Q: What does r2SCAN meta-GGA give for La(CN$_2$)Br (space group P2$_1$/m, #11) (300 K)?
A: The κ$_L$,a is 4.3 W/m-K, the κ$_L$,b is 4.0 W/m-K and the κ$_L$,c is 3.1 W/m-K.

Q: What does HSE06 with spin–orbit coupling give for electrons in TlHP$_2$O$_7$ (space group P2$_1$/c, #14)?
A: The thermoelectric power (TEP) at room temperature with doping of 1e+18 per cubic centimetre is -415 μV/K, the thermoelectric power (TEP) at room temperature with doping of 1e+19 per cubic centimetre is -224 μV/K and the thermoelectric power (TEP) at room temperature with doping of 1e+20 per cubic centimetre is -75 μV/K.